First-principles data

Q: What does PET-OMat-S (machine-learned potential) give for Ba3Pd2Cu2 [C2/m] (remark: without LO-TO splitting)?
A: The highest-frequency Γ mode without LO–TO splitting is 147 cm⁻¹.

Task: estimate the DFT (r2SCAN) result for the (1 1 0) surface of NaRaIrH6 [F-43m] (thickness t = 11.2 Å).
Answer: ionization energy 4.56 eV

Task: estimate the hybrid DFT (HSE06) result for P_Se (site 1 of 2) in Zn5SSe2Te2 [Cm] (substituted fraction x = 1/6).
Answer: calculated maximum gap around the Fermi energy 1.957 eV and calculated energy separation between the highest filled and lowest empty states 0.000 eV

Task: estimate the vdW-DF2 result for AgCu7 [Fmmm].
Answer: density of electronic states g(E) within roughly 0.4 eV on either side of the Fermi level 0.285 states/eV per atom

Task: estimate the r2SCAN-L result for HfTi4C5 [I4/m].
Answer: density of electronic states g(E) within roughly 0.2 eV on either side of the Fermi level 0.135 states/eV per atom

Experimentally, undoped SrHfO3 (cubic perovskite, Pm-3m) has a band gap of 6.1 eV.
Task: estimate the rVV10 result for Ba substituting for Sr (8-fold site) in SrHfO3 [Cmcm] (1 in 8).
Answer: calculated maximum gap around the Fermi energy 3.990 eV and calculated energy separation between the highest filled and lowest empty states 3.990 eV

Q: What does hybrid DFT (HSE06) give for MgPt6Sn [P4/mmm]?
A: The density of electronic states g(E) within roughly 0.4 eV on either side of the Fermi level is 0.500 states/eV per atom.

Task: estimate the hybrid DFT (HSE06) result for Bi_Cd in Cu2CdSiS4 [I-42m] (substituted fraction x = 1/5).
Answer: lattice parameter a 5.570 Å, lattice parameter c 10.17 Å, average of the 4 shortest interatomic distances from the doping site 2.755 Å and atomic volume change ΔΩ/Ω0 1.481 %

Task: estimate the HISS result for a film with its surfaces parallel to the (0001) planes of ScZr3In3 (about 12 Å thick, orientation given in the ordered crystal's axes, with cadmium in place of the outermost indium).
Answer: calculated bandgap 0.00 eV

Q: What does DFT-PBEsol give for Cs2KRhF6 [Fm-3m]?
A: The calculated Eg (direct) is 2.103 eV.

Task: estimate the DFT (r2SCAN) result for LaPtAuAl5 [Imm2].
Answer: density of electronic states g(E) within roughly 0.2 eV on either side of the Fermi level 0.279 states/eV per atom

Q: What does hybrid DFT (HSE06) give for YTlSSe [P6_3mc]?
A: The calculated bandgap is 1.93 eV.